First-principles data

Task: estimate the GGA-PBE result for scandium niobate (P-4m2, tetragonal).
Answer: volume 10.8 Å³/atom

Task: estimate the vdW-DF result for Ir (Im-3m).
Answer: density of states within about 0.2 eV of the Fermi level 1.729 states/eV per atom, mean Fermi velocity 3.975 10⁵ m/s, spin polarisation near the Fermi level -25.39 %, largest spin moment on one atom 0.552 μB and energy relative to the fcc structure 549.6 meV/atom

Task: estimate the r²SCAN result for NaPO3 (R-3c) (-3% biaxial strain in the (0001) plane).
Answer: strain normal to the (0001) plane 2.592 %

Task: estimate the HSE result for a sheet of AlB3N2P2 (+3% biaxial strain in its plane).
Answer: computed band gap 3.05 eV